Simulation summary

| Crystal | Case | Method | Remark | Result |
|---|---|---|---|---|
| Ir(CH2CHCH2) adsorbed on the Ir(100) surface | - | rev-vdW-DF2 | this method missed its lab check | formation energy E_f with respect to solid iridium and gaseous CH4 and H2 2.10 eV |
| Ti(CH2)* on TiSi2(131) (C54 phase, Si/Ti termination, cell with a < b < c) | - | RPBE//rev-vdW-DF2 | the same calculation in rev-vdW-DF2 missed its lab check | formation energy E_f with respect to solid titanium and gaseous CH4 and H2 1.19 eV |
| interstitial H near the interface of orthorhombic HfO2(100) on amorphous SiO2 | 0.9 Å into the amorphous SiO2 from interface 1, bonded to 1 O at charge +1, bonded to 1 Si at charge -1, Fermi level at the VBM of orthorhombic HfO2, against H2 molecules | HISS | one site in one model; not checked against measurements | formation energy (q = +1) -4.43 eV; formation energy (q = -1) 4.98 eV |
| SiH3SiH2 on Co/Si-terminated CoSi(100) + 1.3 iPr-amd/nm² precoverage | 1.56 nm² cell, iPr-amd: N,N'-diisopropylacetamidinate | r²SCAN+rVV10//rev-vdW-DF2 | the same calculation in rev-vdW-DF2 missed its lab check on clean surfaces; the slab's lower magnetic state isn't used | E_form using SiH4 gas and H2 gas as references -2.90 eV |
| near-interface N_O in SiO2/4H-SiC (polar faces) | 0.9 Å into the amorphous SiO2 from interface 1, the Si face, (0001), of 4H-SiC against SiO2, at a site bonded to 2 Si, Fermi level at the VBM of 4H-SiC, against N2 molecules and O2 molecules | HISS | one site in one model; its rebonding leaves an atom further out short of a bond; not converged with the cell's size; not checked against measurements | formation energy (q = +2) 5.45 eV |
| CH3CH(CH3)NC(CH2)NC(CH3)CH3* on Al/Cu-terminated η2-CuAl(001), Miller indices in the b < c < a setting | - | RPBE//rev-vdW-DF2 | the same calculation in rev-vdW-DF2 missed its lab check | formation energy relative to CH4(g), NH3(g) and H2(g) 9.20 eV |
| near-interfacial O_i defect in an a-Al2O3/a-SiO2 stack | depth 2.0 Å in a-Al2O3 from interface 1, q = +1: 1 Al and 1 O neighbours, q = -2: 3 Al neighbours, EF = E_VBM(a-Al2O3), referenced to gas-phase O2 | hybrid DFT (HSE06) | one site in one model; includes a wider rearrangement of the stack; not converged with the cell's size; its depth differs with its charge; not checked against measurements | formation energy (q = -1) 2.23 eV; formation energy (q = -2) 3.71 eV |
| Al(CH3CH(CH2)CH3)2Cp adsorbed on Al/Cu-terminated θ-CuAl2(101) | - | rev-vdW-DF2 | this method missed its lab check | formation energy relative to gas-phase Al(CH3CH(CH2)CH3)2Cp -1.44 eV; formation energy E_f with respect to solid aluminum and gaseous CH4 and H2 9.46 eV |
| NiCl/NiSi(111) adsorption system (Ni/Si-terminated, precovered with 2.6 Si atoms nm⁻²) | lateral cell area: 1.16 nm² | r²SCAN+rVV10//rev-vdW-DF2 | the same calculation in rev-vdW-DF2 missed its lab check on clean surfaces | formation energy E_f with respect to solid nickel and gaseous HCl and H2 -1.64 eV; adsorption energy penalty vs. the clean surface (positive = weaker binding) 0.41 eV |
| O vacancy near an interface of the HfO2/SiO2/Si(110) stack | 1.9 Å into the amorphous SiO2 from interface 1, the upper (110) face of Si against SiO2, at a site bonded to 2 Si, Fermi level at the VBM of Si, against O2 molecules | hybrid DFT (HSE06) | one site in one model; the defect moves or rebonds away from this site; not converged with the cell's size; not checked against measurements | formation energy (q = +2) 5.21 eV |
| interstitial O near the interface of amorphous HfO2 on monolayer WSe2 | 6.8 Å into the amorphous HfO2 from interface 2, bonded to 3 Hf at charge 0, bonded to 3 Hf at charge -2, Fermi level at the VBM of monolayer WSe2, against O2 molecules | HISS | one site in one model; the defect moves or rebonds away from this site; not checked against measurements | formation energy (q = 0) 0.93 eV |
| SiH2Cl adsorbed on Si-terminated TaSi2(10-12) precovered with 6.5 I per nm² | lateral cell area: 1.53 nm² | r²SCAN+rVV10//rev-vdW-DF2 | the same calculation in rev-vdW-DF2 missed its lab check on clean surfaces; an adsorbed state may be short-lived; the search may have missed a lower arrangement of the layer | formation energy relative to SiH4(g), HCl(g) and H2(g) -0.04 eV; adsorption energy penalty vs. the clean surface (positive = weaker binding) 1.83 eV |
| F_O defect in a-Ga-Zn-O (Ga/Zn = 5/1) | O site, originally CN = 3 with r(O–Ga) = 1.86, 1.86, 1.95 Å, EC − EF = 0, w.r.t. ½F2 and ½O2 | hybrid DFT (HSE06) | a learned potential made the glass; not checked against measurements; one site in one model | defect formation energy, q = +1 0.06 eV; defect formation energy, q = -1 -0.47 eV |
| Ru(acac) adsorbed on Al-terminated RuAl(100) precovered with 7.4 Al per nm² | 1.61 nm² cell, acac: acetylacetonate | rev-vdW-DF2 | this method missed its lab check on clean surfaces; the surface itself rearranges | E_form using solid Ru and CH4, H2O and H2 gases as references 3.14 eV |
| interstitial O near the interface of Al2O3 on Ga-terminated GaAs(001) | 0.7 Å into the GaAs from interface 2, the lower cation-terminated (001) face of GaAs against Al2O3, bonded to 4 Al at charge 0, bonded to 2 Al at charge -2, Fermi level at the VBM of GaAs, against O2 molecules | HISS | one site in one model; the defect moves or rebonds away from this site; not checked against measurements | formation energy (q = 0) -1.87 eV |
| atomic N on Me-amd/Ru(0001) (3.1 Me-amd per nm²) | 1.59 nm² cell, Me-amd: N,N'-dimethylacetamidinate | r²SCAN+rVV10//rev-vdW-DF2 | the same calculation in rev-vdW-DF2 missed its lab check on clean surfaces | E_form using NH3 gas and H2 gas as references -0.26 eV |